Simulation summary

Within r²SCANh, a hafnium substitutional on ruthenium in Al2Ru (I4/mmm) (1/9 substitution) (remark: doubtful: the moment doesn't fit the electron count, so bands are partly filled on this k-mesh) is found to have a calculated gap between filled and empty levels of 0.000 eV, a net spin moment of the cell of 3.25 μB and a largest spin moment on one atom of 0.832 μB. A silicon substitutional on carbon in Y2CS (R-3m) (1/7 substitution) was studied in r2SCAN, where its calculated gap between filled and empty levels equals 0.000 eV. Within PBEsol0, a selenium substitutional on chlorine in ReCl2Br2 (Immm) (1/12 substitution) is found to have a calculated gap between filled and empty levels of 1.458 eV, a net spin moment of the cell of 1 μB and a largest spin moment on one atom of 1.353 μB. Within r²SCAN+D3(BJ)-ATM, In5AlAs3Sb3 (Pm) is found to have a calculated gap between filled and empty levels of 0.131 eV. Within DD-r²SCANH, As substituting for S in CsAcS2 (R-3m) (1 in 14) is found to have a calculated gap between filled and empty levels of 2.050 eV, a net spin moment of the cell of 1 μB and a largest spin moment on one atom of 0.652 μB. B substituting for Ge in Cu2ZnGeTe4 (I-4) (1 in 4) was studied in HSE06, where its calculated gap between filled and empty levels equals 0.000 eV. A neutral silicon antisite on the germanium site (site 2 of 2) in Si4CGe3 (Pmm2) (32 atoms per supercell) was studied in r2SCAN, where its calculated gap between filled and empty levels equals 0.000 eV. Ga6P2AsSb3 (P1) was studied in OFR2, where its calculated gap between filled and empty levels equals 0.112 eV.